Calculated properties

Compound & Symmetry & Theory & Length of lattice vector a [angstrom] & Cell parameter along the b axis [angstrom] & c-axis length [angstrom] & Crystal density [g/cm^3] & Mean nearest-neighbour distance [angstrom] \\
\hline
TiWO5 & #26 & DFT (PBEsol) & 3.381 & 11.71 & 5.615 & 4.656 & 1.791 \\